Calculated properties

| compound | space group | case | functional | remark | result |
|---|---|---|---|---|---|
| monoclinic GeSi₂N₄ | Pm, monoclinic | Se on the N site (SeN) (site 4 of 8), sublattice concentration 1/16 | MACE-MPA-0 (machine-learned potential) | - | substitution energy 4.10 eV |
| orthorhombic ZrTiP₂Cl₂ | Pmm2, orthorhombic | freestanding sheet, number of layers: 2 | DFT (r2SCAN) | doubtful | work function 5.70 eV |
| tetragonal Hf₂TiCN₂ | I4mm, tetragonal | Sn on the Ti site (SnTi), sublattice concentration 1/5 | DFT (PBE) | - | N(E) within ~0.4 eV of EF 0.285 states/eV per atom |
| monoclinic Zn₂GeSiN₄ | Pc, monoclinic | - | DFT (PBE) | - | conduction-band effective mass 0.25 m0 |